Computed values

Within r2SCAN+rVV10, a free-standing (001) film of 4 cation layers cut from antipolar orthorhombic (Pbca) ZrO2 (indexed on a 10.1 × 5.3 × 5.1 Å cell, bare) (remark: not checked against measurements; it may have no barrier to the lower form; only metastable) is found to have an average cation Bader charge in cation layer 1 from the surface (averaged over both surfaces) of 2.59 e and an average cation Bader charge in cation layer 2 from the surface (averaged over both surfaces) of 2.68 e.
Within r2SCAN+rVV10, an unsupported 6-cation-layer HfO$_{2}$ (010) slab cleaved from the monoclinic P21/c phase (pristine surface) (remark: not checked against measurements) is found to have an average cation Bader charge in cation layer 1 from the surface (averaged over both surfaces) of 2.61 e, an average cation Bader charge in cation layer 2 from the surface (averaged over both surfaces) of 2.64 e and an average cation Bader charge in cation layer 3 from the surface (averaged over both surfaces) of 2.65 e.